DFT results

PBEsol predicts that the (001) surface of SnOS (P213) (8.6 Å film) has a conduction band minimum below the vacuum level of 5.33 eV.

PBE gives the (001) surface of TiB (Pnma) (11.3 Å film) (remark: doubtful: it includes the strain energy of another functional's geometry) a surface formation energy of 3.11 J/m².

LDA predicts that the (010) face of gamma-Y2Si2O7 (5.4 Å thick film) (remark: doubtful: it includes the strain energy of another functional's geometry) has a surface formation energy of 1.34 J/m².

PBE gives the (110) surface of CoRhAl2 (P4/mmm) (8.3 Å film) a mean nearest-neighbour distance of 2.477 Å, a geometric slab thickness excluding atomic radii of 6.341 Å and a smallest interatomic separation of 2.402 Å.